First-principles data

[r2SCAN meta-GGA] CrB-type TaB: second-highest principal plasma energy divided by the highest = 1, solar absorptivity of a planar surface = 42 %, luminous transmittance in daylight (10 nm film) = 23.6 %, −ε′/ε″ (555 nm) = 0.04, reflectivity at 555 nm = 54 %, reflectivity difference ΔR between polarisations at λ = 555 nm = 2 points
[r²SCAN+rVV10] Ba₁₂In₃O₄ (Im3̄): second-highest principal plasma energy divided by the highest = 1, solar absorptivity of a planar surface = 58 %, luminous transmittance in daylight (200 nm film) = 0.00 %, −ε′/ε″ (555 nm) = 0.00, reflectivity at 555 nm = 39 %, reflectivity difference ΔR between polarisations at λ = 555 nm = 0 points
[r²SCAN+rVV10] ScTiSn (P4/nmm): second-highest principal plasma energy divided by the highest = 1, solar absorptivity of a planar surface = 49 %, luminous transmittance in daylight (10 nm film) = 23 %, −ε′/ε″ (633 nm) = 0.00, reflectivity at 633 nm = 52 %, reflectivity difference ΔR between polarisations at λ = 633 nm = 8 points
[r²SCAN+rVV10] BaSn₂Bi (Cm): second-highest principal plasma energy divided by the highest = 0.71, solar absorptivity of a planar surface = 34 %, luminous transmittance in daylight (10 nm film) = 24 %, −ε′/ε″ (633 nm) = 0.42, reflectivity at 633 nm = 63 %, reflectivity difference ΔR between polarisations at λ = 633 nm = 20 points
[r²SCAN+rVV10] YSc2Te4 (C2/m): second-highest principal plasma energy divided by the highest = 0.77, solar absorptivity of a planar surface = 70 %, luminous transmittance in daylight (10 nm film) = 50 %, −ε′/ε″ (633 nm) = 0.00, reflectivity at 633 nm = 29 %, reflectivity difference ΔR between polarisations at λ = 633 nm = 5 points
[r2SCAN meta-GGA] SrCu₄Si (Cmmm): second-highest principal plasma energy divided by the highest = 0.94, solar absorptivity of a planar surface = 32 %, luminous transmittance in daylight (10 nm film) = 41 %, −ε′/ε″ (633 nm) = 0.74, reflectivity at 633 nm = 64 %, reflectivity difference ΔR between polarisations at λ = 633 nm = 13 points
[r2SCAN meta-GGA] Pm₂Au₅ (Ibam): second-highest principal plasma energy divided by the highest = 0.95, solar absorptivity of a planar surface = 38 %, luminous transmittance in daylight (10 nm film) = 36 %, −ε′/ε″ (633 nm) = 0.49, reflectivity at 633 nm = 59 %, reflectivity difference ΔR between polarisations at λ = 633 nm = 23 points
[GGA-PBEsol] Ag₂ZnSnTe₃Se (Cm), wavelength: 633, thickness: 10 (remark: only rough, in a semimetal): second-highest principal plasma energy divided by the highest = 0.66
[r²SCAN+rVV10] TlNb₆Te₃S₅ (P6̄): second-highest principal plasma energy divided by the highest = 0.19, solar absorptivity of a planar surface = 55 %
[r2SCAN meta-GGA] SmCu₂Ge₂ (I4/mmm): second-highest principal plasma energy divided by the highest = 0.98, solar absorptivity of a planar surface = 45 %, luminous transmittance in daylight (10 nm film) = 30 %, −ε′/ε″ (633 nm) = 0.06, reflectivity at 633 nm = 52 %, reflectivity difference ΔR between polarisations at λ = 633 nm = 11 points
[r2SCAN meta-GGA] MnNi₄ (I4/m): second-highest principal plasma energy divided by the highest = 0.97, solar absorptivity of a planar surface = 33 %, luminous transmittance in daylight (10 nm film) = 20 %, −ε′/ε″ (300 nm) = 0.394, reflectivity at 300 nm = 48 %, reflectivity difference ΔR between polarisations at λ = 300 nm = 0 points
[r2SCAN meta-GGA] Sc₄GeS₂ (Pnma): second-highest principal plasma energy divided by the highest = 0.55, solar absorptivity of a planar surface = 52 %, luminous transmittance in daylight (10 nm film) = 39 %, −ε′/ε″ (633 nm) = 0.00, reflectivity at 633 nm = 36 %, reflectivity difference ΔR between polarisations at λ = 633 nm = 4 points
[r2SCAN meta-GGA] Y₂Mo₂Si₂C (C2/m): second-highest principal plasma energy divided by the highest = 1, solar absorptivity of a planar surface = 48 %, luminous transmittance in daylight (10 nm film) = 23 %, −ε′/ε″ (633 nm) = 0.00, reflectivity at 633 nm = 50 %, reflectivity difference ΔR between polarisations at λ = 633 nm = 11 points
[r²SCAN+rVV10] La₃TeS₂ (P3̄m1): second-highest principal plasma energy divided by the highest = 1, solar absorptivity of a planar surface = 46 %
[r2SCAN meta-GGA] Sr₄Cu₃Si (P6̄m2): second-highest principal plasma energy divided by the highest = 1, solar absorptivity of a planar surface = 41 %, luminous transmittance in daylight (10 nm film) = 50 %, −ε′/ε″ (633 nm) = 0.79, reflectivity at 633 nm = 58 %, reflectivity difference ΔR between polarisations at λ = 633 nm = 7 points
[r2SCAN meta-GGA] BaPd₄Ag₈ (I4/mmm): second-highest principal plasma energy divided by the highest = 1, solar absorptivity of a planar surface = 37 %, luminous transmittance in daylight (10 nm film) = 38 %, −ε′/ε″ (633 nm) = 0.49, reflectivity at 633 nm = 57 %, reflectivity difference ΔR between polarisations at λ = 633 nm = 3 points